Computed values

At the DFT-r2SCAN level, a neutral nickel-on-titanium antisite defect in Ti2NiZn5 in I4/mmm (32-atom cell) shows a density of states within about 0.4 eV of the Fermi level of 0.478 states/eV per atom and a spin polarisation near the Fermi level of 0.40 %.

According to DFT-PBEsol, ordered ScSe0.5S0.5(11-20) surface in P63/mmc (5.5 Å film) has a density of states within about 0.4 eV of the Fermi level of 0.571 states/eV per atom.

According to DFT-r2SCAN, ordered Hf0.5Ti3.5CN in Pmm2 has a density of states within about 0.4 eV of the Fermi level of 0.529 states/eV per atom.

At the DFT-PBEsol level, LaNiO3 in R-3c shows a density of states within about 0.4 eV of the Fermi level of 0.423 states/eV per atom and a largest spin moment on one atom of 0.000 μB.

According to r2SCAN+SOC, indium on the palladium site (next to 4 Cu, 7 Pd and 3 Ti) in TiPd7Cu4 in P-3m1 (3.57% In) has a density of states within about 0.4 eV of the Fermi level of 0.568 states/eV per atom.

At the DFT-r2SCAN level, CoAl3 in Cmcm shows a density of states within about 0.4 eV of the Fermi level of 0.284 states/eV per atom.

At the DFT-r2SCAN level, Ba2SrPd4Sn3 in P-4m2 shows a density of states within about 0.4 eV of the Fermi level of 0.579 states/eV per atom.

At the DFT-HSE06 level, sodium on the platinum site in PtTe in R-3m (1 in 14) shows a density of states within about 0.4 eV of the Fermi level of 0.392 states/eV per atom.

According to DFT-r2SCAN, a neutral Si-on-C antisite (site 3 of 5) in Sn4Si4C5Ge3 in P1 (32-atom cell) has a density of states within about 0.4 eV of the Fermi level of 0.092 states/eV per atom.

At the AM05 level, ordered SrMg0.5Cd1.5SbBi in Cm shows a density of states within about 0.4 eV of the Fermi level of 0.050 states/eV per atom.

According to DFT-HSE06, LaLuCr2CSi2 in Cmcm has a density of states within about 0.4 eV of the Fermi level of 0.367 states/eV per atom and an energy of mixing from La2Cr2CSi2 and Lu2Cr2CSi2 in the I4/mmm structure of 24.37 meV/atom.

According to DFT-r2SCAN, MnPd6Al in P4/mmm has a density of states within about 0.4 eV of the Fermi level of 0.743 states/eV per atom, a spin polarisation near the Fermi level of -4.36 % and a largest spin moment on one atom of 4.225 μB.

At the DFT-PBEsol level, a substitutional mercury atom (site 1 of 4) in Al in P31m (1 in 54) shows a density of states within about 0.4 eV of the Fermi level of 0.452 states/eV per atom.

According to DFT-r2SCAN, ZrIrAs in P31m has a density of states within about 0.4 eV of the Fermi level of 0.557 states/eV per atom.

At the optB86b-vdW level, B2 RuAl shows a density of states within about 0.4 eV of the Fermi level of 0.767 states/eV per atom.

At the DFT-PBEsol level, Sc substituting for Mn in MnRu2Sb in Fm-3m (1 in 8) shows a density of states within about 0.4 eV of the Fermi level of 0.505 states/eV per atom, a spin polarisation near the Fermi level of 88.32 %, a net spin moment of the cell of 28.09 μB and a largest spin moment on one atom of 3.505 μB.

According to DFT-HSE06, ZrTa2C3 in C2/c has a density of states within about 0.4 eV of the Fermi level of 0.235 states/eV per atom.

At the DFT-HSE06 level, TiTa2Nb3Ge3 in R3 shows a density of states within about 0.4 eV of the Fermi level of 0.384 states/eV per atom.

According to AM05, Zr4RuOs3Fe4Sn4 in P-43m has a density of states within about 0.4 eV of the Fermi level of 0.388 states/eV per atom.

At the TM level, a neutral titanium-on-tellurium antisite defect (3-fold site) in Ti4SnTe8 in I-4m2 (26-atom cell) shows a density of states within about 0.4 eV of the Fermi level of 0.548 states/eV per atom, a spin polarisation near the Fermi level of 38.67 %, a net spin moment of the cell of 9.151 μB and a largest spin moment on one atom of 1.499 μB.

According to HSE03, a neutral silicon monovacancy in ScZrSi in P4/nmm (24-atom cell) has a density of states within about 0.4 eV of the Fermi level of 0.660 states/eV per atom.

At the DFT-HSE06 level, a neutral magnesium monovacancy in Mg2Pt3Pd8 in P-1 (26-atom cell) shows a density of states within about 0.4 eV of the Fermi level of 0.849 states/eV per atom.

At the r2SCAN+D3(BJ)-ATM level, La2Ir4CuP3 in P-4m2 shows a density of states within about 0.4 eV of the Fermi level of 0.379 states/eV per atom.

At the DFT-PBEsol level, NiPt3Ge2 in Pmc21 shows a density of states within about 0.4 eV of the Fermi level of 0.401 states/eV per atom, a shear modulus (Hill average) of 39.39 GPa, a Young's modulus (Hill average) of 110.5 GPa, a highest zone-centre vibration of the computed cell of 285.2 cm⁻¹, a Poisson's ratio (Hill average) of 0.403 and a longitudinal speed of sound in a polycrystal of 4.024 km/s.